Computed values

| compound | symmetry | system | method | remark | formation energy relative to that of another arrangement of the same pair [eV] | formation energy above that of the most favorable C site, at the Al-rich extreme where the formation energy of a native defect falls to zero [eV] | formation energy above that of the most favorable C site, at the Sc-rich extreme where the formation energy of a native defect falls to zero [eV] | formation energy relative to the most stable C site, at the midpoint of the chemical potential range [eV] |
|---|---|---|---|---|---|---|---|---|
| Al2 Sc1 | Fd3̄m | v_Sc-Cᵢ, in a hole beside the vacant site | DFT-PBEsol | not checked against measurements | -0.07 | 1.10 | 3.01 | 2.05 |